Computed values

Cs2SrSn2Se4 (C2/m) / r2SCAN+rVV10 shifted to the HSE06 gap / direct absorption coefficient at 589 nm: 11 per μm
anorpiment (arsenic trisulfide) (P-1) / r2SCAN+SOC / undoped Seebeck coefficient α at 900 K (scattering rate ∝ DOS): 324 uV/K
SrCaGe (Pnma) / r2SCAN meta-GGA / hole-polaron mass m_pol: 0.67 m0
CdO (P3m1) / HSE06+SOC / undoped Seebeck coefficient α at 600 K (scattering rate ∝ DOS): -850 uV/K / undoped Seebeck coefficient α at 900 K (scattering rate ∝ DOS): -553 uV/K
θ-alumina, Si substituting for Al adjacent to an O vacancy defect / r2SCAN meta-GGA (remark: Si_Al–v_O(+3) is lower with its parts further apart) / (3+/1+) CTL above the VBM: 1.61 eV
AuSn5Te4 (I4/mmm) / r2SCAN+rVV10 / electric field gradient V_zz at Au: -10.2 ×10²¹ V/m² / EFG asymmetry (Au): 0.00 / Au quadrupolar coupling constant C_Q (absolute value): 135 MHz / position of the highest-frequency peak in the gold NQR spectrum: 67.4 MHz
ZrSiSe(001) (P4/nmm) on a PbS(100) (Fm-3m) substrate / r2SCAN+rVV10 with HSE06 band edges (remark: this method failed a lab check: a barrier's change between two metals on one substrate) / barrier height Φ_Bn: 0.41 eV / barrier height Φ_Bp: -0.11 eV
CuPd9Ni2 (P4/mmm) / r2SCAN meta-GGA / mean Bader effective charge Q_B of Ni: 0.43 e / mean Bader effective charge Q_B of Pd: -0.13 e / mean Bader effective charge Q_B of Cu: 0.30 e
PtScBa (P4/nmm) / r2SCAN+rVV10 / density of states at the Fermi level: 0.70 per eV per atom / bare Sommerfeld coefficient: 4.95 mJ/(mol K²)
X1 phase yttrium orthosilicate, Fe substituting for Y, site 4e at 0.03 0.13 0.23, in the growth that favours it most / r2SCAN with HSE06 band edges / E_f(q = +3, E_F = E_VBM): -1.35 eV / E_f(q = +2, E_F = E_VBM): -1.20 eV / E_f(q = +1, E_F = E_VBM): -0.20 eV / E_f(q = 0, E_F = E_VBM): 0.97 eV
Co8Zn (I4/mmm) / r2SCAN+SOC / magneto-crystalline anisotropy energy density K_MCA: 0.060 MJ/m³ / magnetic anisotropy ΔE: 0.0046 meV per magnetic atom / anisotropy field: 0.090 T / magnetic hardness parameter √(K/(μ₀M_s²)): 0.16 / theoretical (BH)_max: 113 kJ/m³
Co2TiScSb2 (Pmn21) / r2SCAN+SOC / magneto-crystalline anisotropy energy density K_MCA: 0.026 MJ/m³ / magnetic anisotropy ΔE: 0.0085 meV per magnetic atom / μ₀M_spin: 0.05 T
NbCu2AgSe4 (P-42m), Mg substituting for Cu / r2SCAN+rVV10 with HSE06 band edges (remark: further charges may be stable) / N_unpaired (q = -1): 2
PtMg3Y (P21/m) / r2SCAN meta-GGA / electric field gradient V_zz at Pt: 22.6 ×10²¹ V/m² / EFG asymmetry (Pt): 0.77
K4Nb8SiO34P4 (P-4m2), W substituting for Nb, site 4j at 0.31 0 0.3, in the growth that favours it most / r2SCAN with HSE06 band edges (remark: further charges may be stable; By its imaginary polar vibration the perfect crystal would distort at 0 K, and these numbers are for the undistorted form) / ΔH_f (E_F = E_VBM + E_g/2): -1.10 eV
Sc2AuGa (P4/mmm) / r2SCAN meta-GGA / electric field gradient V_zz at Au: 1.66 ×10²¹ V/m² / EFG asymmetry (Au): 0.00